Compound	Symmetry	Theory	Remark	Result
Cu3Mn2SbO6	C2/m, #12	r²SCAN+U	-	total magnetic moment per atom 0.00 μ_B/atom
CuMnOSe	Pc, #7	r²SCAN+rVV10	the magnetic order is undecided	largest atomic magnetic moment 3.99 Bohr magnetons; saturation magnetisation μ_0M_s 0.27 T; absolute spin polarisation at the Fermi level 48 %; energy gain of the FM state over the most stable alternative spin configuration -59 meV per magnetic atom
Ba2SmMgN3	P21	r²SCAN	-	heat of formation -0.94 eV per atom
Ba3LaGaIr2O12	R3m, #160	HSE	-	theoretical bandgap energy 1.74 eV